DFT results

ordered Zr<sub>0.5</sub>Ti<sub>0.5</sub>SeS (Pm, No. 6), SL with (m, n) = (1, 1)
functional: rev-vdW-DF2
density of states within about 0.4 eV of the Fermi level: 0.238 states/eV per atom